formula, symmetry, system, method, remark, result, expt.
AlGaZnO4, "Imma, no. 74", "point defect Sb_Zn, 1/4 substitution", r2SCAN, -, cell length a 5.755 Å; lattice parameter b 5.971 Å; lattice parameter c 8.461 Å; mean distance between the dopant and its 4 nearest neighbours 2.194 Å; lattice volume change on a per-atom basis 5.234 %, -
rock-salt hafnium carbide, -, "(001) slab, 9.3 Å thick layer", LDA, -, electron work function 4.35 eV, HfC (Fm-3m): work function = 3.4 eV
Cd4ZnS3Se2, "Cm, no. 8", -, HSE06, -, calculated widest gap in the density of states around EF 1.592 eV; calculated energy separation between the highest filled and lowest empty states 1.592 eV, -
RuCu, "R-3m, no. 166", "(10-10) slab, 6.0 Å thick layer", PBEsol, -, average distance from each atom to its closest neighbor 2.517 Å; extent of the slab's atomic coordinates along the surface normal 4.949 Å; minimum interatomic distance 2.469 Å, -
MgZrN2, "R-3m, no. 166", "(11-20) slab, 8.0 Å thick layer", PBE, -, E_surf 2.50 J/m^2, -
wurtzite zinc sulfide, -, "(11-20) slab, 7.6 Å thick layer", HSE06@PBE, -, calculated minimum direct band gap 3.932 eV, "bulk ZnS (2H, P63mc): band gap = 3.91 eV (2 K, gap at Gamma)"
VNbC2, "P-6m2, no. 187", "point defect Nb_V×, 36-atom simulation cell", r2SCAN, doubtful, net spin magnetic moment per cell 9.082 μB, -
HfTiW4, F-43m, -, RPBE+SOC, -, electronic density of states near the Fermi level (within about 0.4 eV) 0.519 states/eV per atom, -
Ag3Cu5O4, Cm, "Pb substituting for Cu (site 1 of 4), 20% Pb", PBE+U, -, calculated energy separation between the highest filled and lowest empty states 0.000 eV, -
ScAlTaNbO8, Cm, -, LDA, -, excess enthalpy over a mechanical mixture of Cm Al2TaNbO8 and Cm Sc2TaNbO8 29.54 meV/atom, -
Mg2CdZnO4, "P3m1, no. 156", "(11-20) slab, 8.2 Å thick layer", PBE+D3(BJ), -, calculated minimum direct band gap 1.681 eV, -
InOBr (indium oxybromide), "Pmmn, no. 59", "point defect S_Br, doped with 25% sulfur", PBE0@PBE, -, calculated energy separation between the highest filled and lowest empty states 2.168 eV; net spin magnetic moment per cell 1 μB; largest local spin magnetic moment μ_spin 0.449 μB, -
HfPtSi, "Pnma, no. 62", "(010) slab, 3.9 Å thick layer", r2SCAN, doubtful, electron work function 4.36 eV, -
LiNiOS, "P3m1, no. 156", "(11-20) slab, 6.0 Å thick layer", PBEsol, -, E_surf 0.51 J/m^2, -
SC16 aluminum arsenide, -, -, GLLB-SC, -, calculated energy band gap 1.19 eV, "AlAs (zincblende): band gap = 2.23 eV (indirect, X valley)"
In2Al2PAs3, "Cm, no. 8", "(010) slab, 10.3 Å thick layer", LDA, doubtful: it includes the strain energy of another functional's geometry, E_surf 0.78 J/m^2, -
CaHfIrZn, F-43m, -, PBEsol, without LO-TO splitting, ω_max(Γ) 257 cm⁻¹, -
GeIn2Te4, -, "point defect V_Ge× in a sheet, 28-atom simulation cell", LDA, -, electron work function 5.56 eV, -
Sn, -, "(110) film, about 10 Å thick", PBEsol, -, electron work function 4.26 eV, -
Ge3SiO8, "P2/m, no. 10", "point defect N_O (site 3 of 4), doped with 3.12% nitrogen", PBE, -, net spin magnetic moment per cell 1 μB, -
W4MoN5, "P-6m2, no. 187", -, TPSS, -, electronic density of states near the Fermi level (within about 0.4 eV) 0.551 states/eV per atom, -
In4AlPAs4, "Cm, no. 8", "point defect Al_i×, 30-atom simulation cell", r2SCAN, "doubtful: the moment doesn't fit the electron count, so bands are partly filled on this k-mesh", net spin magnetic moment per cell 0.556 μB; largest local spin magnetic moment μ_spin 0.022 μB, -
CdHgZnSe3, "Imm2, no. 44", "point defect Ga_Hg, 1/5 substitution", PBEsol, -, cell length a 4.205 Å; lattice parameter b 4.172 Å; lattice parameter c 17.94 Å; mean distance between the dopant and its 4 nearest neighbours 2.472 Å; lattice volume change on a per-atom basis -0.618 %, -
In4GaAlN6, "P3m1, no. 156", -, PBEsol, -, cell length a 3.401 Å; lattice parameter c 16.70 Å, -